When the reaction (CH₃)₃CNH₂* + O* → CH₃C(CH₂)(CH₃)NH₂* + OH* on the Ru(0001) surface is calculated with r2SCAN+rVV10//rev-vdW-DF2 (remark: not checked against measurements), the reaction energy (each species adsorbed separately) is 0.39 eV.
We ran RPBE//rev-vdW-DF2 on the reaction CCCCHO* + O* → CCCCO* + OH* on the Mo(110) surface (remark: not checked against measurements) and found that its reaction energy (each species adsorbed separately) is 1.38 eV.